1. orthorhombic Ag<sub>2</sub>BaTe<sub>2</sub> (space group Pnma): the Wannier-Mott model (on r2SCAN's masses and permittivity) binding energy of the exciton by the Wannier-Mott model 0.026 eV, radius of the exciton by the Wannier-Mott model 31.0 Å